thermal ALD of Rh on Rh(111) from [RhCl(CO)2]2, then CH3OH, doses: 10 Pa for 2 s then 100 Pa for 10 s, with 5 s purges | a mean-field microkinetic model on r2SCAN+rVV10//rev-vdW-DF2 (worse than guessing on published processes) (remark: this model missed its lab check; the model has no sink for the precursor's carbon, so any that stays limits growth; the slab's lower magnetic state isn't used; unlimited, CVD-like growth from an endless supply of gas; growth may be false, as it's under a layer whose volatility is assumed) | net number of Rh atoms deposited per unit area per cycle at 300 °C 0.33 atoms/nm²